DFT results

Crystal  System  Method  Remark  Result
Sr-Ti co-doped wurtzite GaN with 8.33% Sr and 8.33% Ti on the cation sites  zero stress, one Ga40Sr4Ti4N48 SQS supercell, coherent switching path through the planar layered-hexagonal structure  r2SCAN+rVV10  this method missed its lab check; real films switch at far lower fields  forward intrinsic coercive field (maximum-slope estimate from the switching path) 37.0 MV/cm; ideal coercive field from the steepest point of the switching energy profile, backward 36.7 MV/cm
the reaction NH3* + F* → NH2* + HF* on Cu(111)  -  harmonic transition-state theory on optB88-vdW//rev-vdW-DF2  the same calculation in rev-vdW-DF2 missed its lab check on barriers  log10 of the forward rate constant in s⁻¹ at 200 °C, per site at unit coverages 5.3; log10 of the forward rate constant in s⁻¹ at 300 °C, per site at unit coverages 6.4; log10 of the forward rate constant in s⁻¹ at 400 °C, per site at unit coverages 7.3; log10 of the site-normalized backward rate constant in s⁻¹ at unit coverages, 300 °C 12.1
reaction Ru(tmm)(CO)3* → Ru(CO)3* + tmm* on Ru(0001) precovered with 7.5 H per nm²  1.59 nm² cell, tmm: trimethylenemethane  rev-vdW-DF2  this method missed its lab check on clean surfaces' barriers; DFT didn't follow the whole path  transition-state energy relative to the gas-phase reactant -2.71 eV
Hf adatom on a freestanding 2H-MoS2 monolayer  -  rev-vdW-DF2  the same atoms are lower as another defect; not checked against measurements  binding energy of the free neutral atom to the sheet (positive if bound) 2.91 eV